First-principles data

r²SCAN+U predicts that rhombohedral MgNiO2 in R-3m (temperature: 300) (remark: without scattering by spins) has a largest eigenvalue of κ_lat (r2SCAN+U, phonon BTE, T = 300 K) of 26.85 W m-1 K-1, a directionally averaged isotopically pure lattice thermal conductivity κ_lat at 300 K from the Boltzmann transport equation with r²SCAN+U of 26.71 W m-1 K-1, a κ_ph,a (300 K, r2SCAN+U BTE) of 26.85 W m-1 K-1, a lattice thermal conductivity along the b axis at 300 K (BTE, r2SCAN+U) of 26.85 W m-1 K-1 and a c-axis lattice thermal conductivity at 300 K from the Boltzmann transport equation with r2SCAN+U of 21.84 W m-1 K-1.
DFT-r2SCAN gives hexagonal NbS in P-6m2 a root mean square Fermi velocity of 5.91 10⁵ m/s, an a-axis plasma frequency of 5.50 eV, an unscreened plasma frequency along b of 5.50 eV and a c-axis plasma frequency of 7.13 eV.
DFT-r2SCAN gives rhombohedral N4Y3Zn2 in R-3m a cell volume per atom of 13.3 Å³ per atom.
r²SCAN+rVV10 gives orthorhombic Br2FSc in Immm (temperature: 300) a c-axis lattice thermal conductivity at 300 K from the Boltzmann transport equation with r2SCAN of 0.88 W m-1 K-1.
DFT-r2SCAN predicts that the (10-11) face of hexagonal N3SiTi4 in P6_3/mmc has a surface formation energy of 1.93 J/m2.
DFT-r2SCAN predicts that the (111) face of monoclinic C3Hf8N2 in C2/m has a work function Φ of 3.43 eV.
DFT-HSE06 predicts that trigonal Ga3Mo4Se11 in P321 has a calculated E_g^dir of 1.98 eV, a calculated band gap including spin-orbit coupling of 1.84 eV, a density of 5.36 g/cm^3 and an energy relative to the most stable decomposition products of 0 meV/atom.
r²SCAN's bands fitted to HSE06's (with spin-orbit coupling) predicts that monoclinic Ag2Te17 in C2 (temperature: 600, bands: hse06, carriers: electrons, doping: 19) has a band gap used in the calculation (HSE06 with spin-orbit coupling) of 0.71 eV.